{"formula": "orthorhombic silver thioarsenate", "sg": "Pmn21", "case": "(100) slab, 11.6 Å thin film", "xc": "HISS", "calculated direct gap Eg,dir [eV]": 2.802}